beta-Ga₂O₃ [C2/m], interstitial C atom, charge +1, spin 1/2, about C1 symmetry, nucleus: Ga with 6 O at 1.91 to 2.10 Å, 2.76 Å from the atom with the most spin
functional: DD-PBE0 on HSE06 geometries
remark: this charge is never the stable one
⁶⁹Ga quadrupole coupling constant: 14.7 MHz
atomic spin population (Voronoi partitioning): 0.007 electrons

wurtzite GaN [P6₃mc], N–Fe defect pair (Nᵢ–Fe(Ga)), charge 0, spin 2, about Cs symmetry, nucleus: Ga with 4 N at 1.94 to 1.96 Å, 3.16 Å from the atom with the most spin, mean of 2 alike
functional: DD-PBE0 on HSE06 geometries
⁶⁹Ga quadrupole coupling constant: -4.80 MHz
atomic spin population (Voronoi partitioning): 0.010 electrons